Computed values

rev-vdW-DF2 gives the reaction HfCp2Cl2* → HfCp2Cl* + Cl* on Si-terminated HfSi(210) (axes b < c < a) a Hf-Cl distance in the transition state (breaking bond) of 3.26 Å, a magnitude of the transition state's imaginary frequency (rigid slab) of 47 cm-1, a net Bader charge on the adsorbate in the transition state of -0.31 e and a zero-point correction to the forward barrier of -0.01 eV.